| compound | space group | case | functional | remark | result |
|---|---|---|---|---|---|
| ordered CdSe0.25Te0.75 | Amm2, #38 | - | DFT-PBEsol | - | lowest ω_opt(Γ) (< 0 if imaginary) 27.25 cm^-1; direction-averaged lattice contribution to the thermal conductivity at 300 K 4.412 W m⁻¹ K⁻¹; average lattice thermal conductivity of the isotopically pure crystal at 300 K 4.469 W m⁻¹ K⁻¹ |
| Ir-Pt-Ni compound Ir2PtNi | I-4m2, #119 | +0.75% biaxial strain in the (001) plane | DFT-PBEsol | - | lowest ω_opt(Γ) (< 0 if imaginary) 143.0 cm^-1 |
| ordered Ga0.5Al0.5BP2 | Amm2, #38 | -3% biaxial strain in the (001) plane, other dimensions held | hybrid DFT (HSE06) | - | lowest ω_opt(Γ) (< 0 if imaginary) 103.6 cm^-1 |
| W-Mo-Co-Al compound WMoCoAl | F-43m, #216 | - | MACE-MPA-0 (machine-learned potential) | - | lowest ω_opt(Γ) (< 0 if imaginary) 115.5 cm^-1 |
| Li-Zr-Pt-Ga compound LiZrPtGa | F-43m, #216 | +4.5% biaxial strain in the (001) plane | DFT-PBEsol | - | lowest ω_opt(Γ) (< 0 if imaginary) 137.5 cm^-1 |
| Sc-Pd-Cu compound ScPdCu | I4mm, #107 | - | DFT-PBEsol | - | lowest ω_opt(Γ) (< 0 if imaginary) 142.4 cm^-1 |
| As2 Ga2 N1 Sb1 | Imm2, #44 | - | PET-MAD-S 1.6 (machine-learned potential) | doubtful: it relaxed to a cell whose proportions differ from the given one's by over 8% | lowest ω_opt(Γ) (< 0 if imaginary) 58.75 cm^-1 |
| Rh-Ni compound Rh5Ni | P4/mmm, #123 | -1% uniaxial strain along [001] | hybrid DFT (HSE06) | - | lowest ω_opt(Γ) (< 0 if imaginary) 101.4 cm^-1 |
| Ni5Ge (nickel germanide) | Cmmm, #65 | - | MACE-MPA-0 (machine-learned potential) | - | lowest ω_opt(Γ) (< 0 if imaginary) 143.2 cm^-1 |
| Cd2 S4 Si1 | I-42m, #121 | on the lattice of Hg2SiS4 | DFT (r2SCAN) | - | lowest ω_opt(Γ) (< 0 if imaginary) 63.69 cm^-1; relative permittivity εr (electronic contribution, averaged over directions) 4.846; direction-averaged n(0) 2.201; double refraction (ne − no) 0.010 |
| Ga3 In3 S1 Se5 | Cm, #8 | - | SevenNet-0+D3(BJ) (machine-learned potential) | - | lowest ω_opt(Γ) (< 0 if imaginary) 34.64 cm^-1 |
| Ti-W-Ir-Al compound TiWIrAl3 | Amm2, #38 | - | SevenNet-0 (machine-learned potential) | - | lowest ω_opt(Γ) (< 0 if imaginary) 66.21 cm^-1 |
| FrLuTe2 (francium lutetium telluride) | P63/mmc, #194 | - | DFT-PBEsol | - | lowest ω_opt(Γ) (< 0 if imaginary) 25.68 cm^-1 |
| Ge1 Si3 Sn2 | I-4m2, #119 | - | DFT-PBEsol | - | lowest ω_opt(Γ) (< 0 if imaginary) 61.03 cm^-1 |
| molybdenum diarsenide | P63/mmc, #194 | - | DFT (r2SCAN) | - | lowest ω_opt(Γ) (< 0 if imaginary) 61.92 cm^-1 |
| ordered ZnS0.25Te0.75 | R3m, #160 | - | DFT (r2SCAN) | - | lowest ω_opt(Γ) (< 0 if imaginary) 36.42 cm^-1; direction-averaged lattice contribution to the thermal conductivity at 300 K 6.547 W m⁻¹ K⁻¹; κph(300 K) perpendicular to the c axis 6.434 W m⁻¹ K⁻¹; phonon thermal conductivity along the c-axis at 300 K 6.773 W m⁻¹ K⁻¹; average lattice thermal conductivity of the isotopically pure crystal at 300 K 6.705 W m⁻¹ K⁻¹ |